{"formula": "an isolated pair of neutral Sc and Cs atoms", "case": "lowest electronic state found, head-on collision, by centre-of-mass energy", "xc": "scalar-relativistic Hartree-Fock", "remark": "not checked against measurements", "r_min at 3 eV [Å]": 2.437, "r_min at 10 eV [Å]": 1.940, "r_min at 30 eV [Å]": 1.569, "r_min at 100 eV [Å]": 1.187, "r_min at 300 eV [Å]": 0.890, "r_min at 1000 eV [Å]": 0.615}
{"formula": "an isolated pair of neutral Ge and Y atoms", "case": "lowest electronic state found, head-on collision, by centre-of-mass energy", "xc": "scalar-relativistic ωB97M-V", "remark": "not checked against measurements", "r_min at 1000 eV [Å]": 0.614, "r_min at 3000 eV [Å]": 0.4327}
{"formula": "single gas-phase pair of neutral Zn and Lu atoms", "case": "head-on impact, CM-frame energies, lowest electronic state obtained", "xc": "scalar-relativistic LDA", "remark": "not checked against measurements", "r_min at 1 eV [Å]": 2.133, "r_min at 3 eV [Å]": 1.935, "r_min at 10 eV [Å]": 1.632, "r_min at 30 eV [Å]": 1.362, "r_min at 100 eV [Å]": 1.091, "r_min at 300 eV [Å]": 0.862}
{"formula": "single gas-phase pair of neutral C and Sc atoms", "case": "head-on impact, CM-frame energies, lowest electronic state obtained", "xc": "scalar-relativistic MP2", "remark": "not checked against measurements", "r_min at 1 eV [Å]": 1.312, "r_min at 3 eV [Å]": 1.242, "r_min at 10 eV [Å]": 1.097, "r_min at 30 eV [Å]": 0.924, "r_min at 100 eV [Å]": 0.718, "r_min at 300 eV [Å]": 0.523}
{"formula": "an isolated pair of neutral I and Ba atoms", "case": "lowest electronic state found, head-on collision, by centre-of-mass energy", "xc": "scalar-relativistic MP2", "remark": "not checked against measurements", "r_min at 1 eV [Å]": 2.302, "r_min at 3 eV [Å]": 2.206, "r_min at 10 eV [Å]": 1.999, "r_min at 30 eV [Å]": 1.723, "r_min at 100 eV [Å]": 1.358, "r_min at 300 eV [Å]": 1.042}
{"formula": "an isolated pair of neutral Os and Pt atoms", "case": "lowest electronic state found, head-on collision, by centre-of-mass energy", "xc": "scalar-relativistic r2SCAN", "remark": "not checked against measurements; lacks spin-orbit coupling, which matters here", "r_min at 1 eV [Å]": 1.816, "r_min at 3 eV [Å]": 1.760, "r_min at 10 eV [Å]": 1.636, "r_min at 30 eV [Å]": 1.457, "r_min at 100 eV [Å]": 1.227, "r_min at 300 eV [Å]": 1.007}
{"formula": "single gas-phase pair of neutral Ga and Xe atoms", "case": "head-on impact, CM-frame energies, lowest electronic state obtained", "xc": "scalar-relativistic PBE0", "remark": "not checked against measurements", "r_min at 1 eV [Å]": 2.480, "r_min at 3 eV [Å]": 2.162, "r_min at 10 eV [Å]": 1.802, "r_min at 30 eV [Å]": 1.483, "r_min at 100 eV [Å]": 1.154, "r_min at 300 eV [Å]": 0.900}
{"formula": "single gas-phase pair of neutral Li and Si atoms", "case": "head-on impact, CM-frame energies, lowest electronic state obtained", "xc": "scalar-relativistic r2SCAN", "remark": "not checked against measurements", "r_min at 1000 eV [Å]": 0.205, "r_min at 3000 eV [Å]": 0.1073}